DFT results

crystal & symmetry & theory & n-type DOS effective mass [m₀] & electron effective density of states (Nc) at room temperature [cm^-3] & energy separation to the next conduction band of the same spin [eV] & m$_{h}$* [m₀] & m$_{dh}$* [m₀] & 300 K effective density of valence-band states N$_{V}$ [cm^-3] \\
\hline
Sr3TiMo2O9 & C2 & r2SCAN+U & 6.1 & 3.8e+20 & 0.00 & 2.0 & 6.2 & 3.9e+20 \\